Calculated properties

When ZrO2 (monoclinic, P21/c) is measured, the formation enthalpy is -261.5 kcal/mol, or -3.78 eV/atom (298 K). According to SevenNet-0 (machine-learned potential), ferroelectric orthorhombic zirconium oxide has an E_form of -3.35 eV per atom.
At the PBE level, TiGeO4 (Cmmm) shows an E_form of -2.30 eV per atom.
At the PBEsol level, In3GaPSb3 (Pmm2) shows an E_form of -0.09 eV per atom.
At the LDA level, WMo3S3Te5 (Cm) (remark: doubtful: it includes the strain energy of another functional's geometry) shows an E_form of -0.51 eV per atom.
At the MACE-MPA-0 (machine-learned potential) level, PbTiO2Te (Pmm2) (remark: doubtful: it includes the strain energy of another functional's geometry) shows an E_form of -1.54 eV per atom.
When SnS2 (P-3m1) is measured, the formation enthalpy is -167.4 kJ/mol (298 K). At the PET-OMAD-S (machine-learned potential) level, SnS2 (P42/mnm) shows an E_form of -0.26 eV per atom.
At the MACE-MPA-0 (machine-learned potential) level, Sn4S7Se (R3m) shows an E_form of -0.39 eV per atom.
In the lab, Ag2Se (α (naumannite), P212121) shows a formation enthalpy of -42.73 kJ/mol (solid-state EMF cell). At the PBE+D3 level, silver(I) selenide (I4/mmm) shows an E_form of -0.01 eV per atom.
According to PET-OMat-S (machine-learned potential), CdZnC2S6 (R-3) has an E_form of 0.04 eV per atom.
At the SevenNet-0 (machine-learned potential) level, Ba2NI (R-3m) shows an E_form of -1.15 eV per atom.
At the PBE level, Tb4Co3Ga16 (P4/mmm) shows an E_form of -0.51 eV per atom.
At the PBE level, Bi2CdS4 (I-42d) shows an E_form of -0.38 eV per atom.